DFT results

HSE06 ΔSCF on r2SCAN geometries predicts that As on Ga's site in beta-Ga2O3 in C2/m (charge 0, on the Ga site with 6 O at 1.94 to 2.07 Å, atom: As with 6 O at 1.91 to 2.38 Å, part of the defect) (remark: such values missed their lab check) has a core-level As 3d binding-energy shift (relative to As on Ga's site at charge +2) of -2.51 eV. GGA-PBEsol predicts that ZrO2:Ge (Pca2₁, Ge on 6.25% of cation sites) ((111) film at -1% biaxial strain, one quasi-random Zr30Ge2O64 cell) (remark: not checked against measurements) has a mean static permittivity (at fixed strain) of 27.3, a static permittivity normal to the film (at fixed strain) of 29.6, a mean optical permittivity of 5.46, a static permittivity along the long axis a (at fixed strain) of 21.4, a static permittivity along b (at fixed strain) of 29.3 and a static permittivity along the polar axis c (at fixed strain) of 31.3.